formula; system; functional; remark; result
rhenium-doped R3m InGaZnO4 with a dopant concentration of 1.4×10²¹ cm⁻³ (11.1% of the zinc sites); layer-segregated Ga–Zn crystal, periodic neutral dopants, host r2SCAN lattice, Wyckoff site symmetry 1, SOC off; r2SCAN; "not checked against measurements; another form is close in energy, and other methods may prefer it"; "calculated first moment of the lowest majority-spin in-gap impurity band above the VBM 1.09 eV; calculated EIB,bottom − EV for the lowest majority-spin impurity band in the gap 1.07 eV; calculated upper band edge of the lowest majority-channel dopant band within the bandgap, referenced to the VBM 1.10 eV; degree of filling of the lowest majority-spin impurity band in the forbidden gap 100 %; fraction on Re of the lowest majority-spin impurity band in the gap 70 %; projection onto Re's neighbours of the lowest-lying spin-majority in-gap impurity band 16 %"
HfS2 (P-3m1) with 11.1% V substitution for Hf (1.7×10²¹ cm⁻³); layered bulk, neutral dopants in a periodic supercell, undoped r2SCAN+rVV10 lattice parameters, without SOC; TASK on r2SCAN+rVV10 geometries; not checked against measurements; "calculated first moment of the lowest majority-spin in-gap impurity band above the VBM 0.15 eV; calculated EIB,bottom − EV for the lowest majority-spin impurity band in the gap 0.03 eV; calculated upper band edge of the lowest majority-channel dopant band within the bandgap, referenced to the VBM 0.29 eV; degree of filling of the lowest majority-spin impurity band in the forbidden gap 50 %; fraction on V of the lowest majority-spin impurity band in the gap 71 %; projection onto V's neighbours of the lowest-lying spin-majority in-gap impurity band 15 %"